{"compound": "(101) face of alpha-cristobalite SiO2 carrying 4.9 hydroxyls per square nanometre as single silanols", "system": "surface O atom (bonded to H and Si, and to Al of the adsorbate; donating an H bond to O; 0.1 Å below the adsorbate-free surface's top heavy atom) beside intact adsorbed AlBr3, surface concentration Γ = 0.61 nm⁻²", "method": "r2SCAN+rVV10", "bond distance R(O–H) [angstrom]": 0.99, "bond distance R(O–Si) [angstrom]": 1.70, "surface–adsorbate O–Al bond length [angstrom]": 1.87, "r(H···O) as hydrogen-bond donor [angstrom]": 1.91}